First-principles data

When cubic Cu2Se (space group Fm-3m) is calculated with a search for other structures (r²SCAN, from learned potentials' guesses), the energy of the lowest competing structure found in a search relative to this crystal is -90 meV/atom.
We ran a search for other structures (r²SCAN+rVV10, from learned potentials' guesses) on KRhGa₂ (space group P4/nmm) and found that its energy of the lowest competing structure found in a search relative to this crystal is -97 meV/atom.
We ran a search for other structures (r²SCAN, from learned potentials' guesses) on Fe₇Al₂Si₄ (space group P6/mmm) and found that its energy of the lowest competing structure found in a search relative to this crystal is -66 meV/atom.
We ran a search for other structures (r²SCAN+rVV10, from learned potentials' guesses) on InHf₂ZrS₆ (space group P3̄1m) and found that its energy of the lowest competing structure found in a search relative to this crystal is -18 meV/atom.